At the PBEsol level, ScMnCo (#74) ([010], [001] shear strain component = +3.38%) (remark: not the ground state) shows a mean distance to the nearest neighbour of 2.474 Å, a shortest distance from Mn to its first shell of neighbours of 2.276 Å and a longest distance from Mn to its first shell of neighbours of 2.456 Å.

According to PBEsol, pyrochlore Y2Mn2O7 (-2.25% uniaxial deformation along [001], cell otherwise fixed) has a mean distance to the nearest neighbour of 1.953 Å, a shortest distance from O to its first shell of neighbours of 1.888 Å and a longest distance from O to its first shell of neighbours of 2.118 Å.

At the r²SCAN level, TiGeSiO6 (#3) (-3% uniaxial deformation along [010], cell otherwise fixed) shows a mean distance to the nearest neighbour of 1.665 Å, a shortest distance from Si to its first shell of neighbours of 1.603 Å and a longest distance from Si to its first shell of neighbours of 1.609 Å.

According to PBEsol, Fe2Co3Ga (#123) (+3% biaxial strain parallel to (100), zero out-of-plane strain) has a mean distance to the nearest neighbour of 2.467 Å, a shortest distance from Ga to its first shell of neighbours of 2.534 Å and a longest distance from Ga to its first shell of neighbours of 2.534 Å.